r2SCAN gives ScIrZnGa in F-43m a states at the Fermi level per eV per atom of its element (Sc 3d) of 0.45, a states at the Fermi level per eV per atom of its element (Ir 5d) of 0.40, a states at the Fermi level per eV per atom of its element (Zn 3d) of 0.009, a states at the Fermi level per eV per atom of its element (Ga 4s) of 0.027 and a states at the Fermi level per eV per atom of its element (Ga 4p) of 0.17.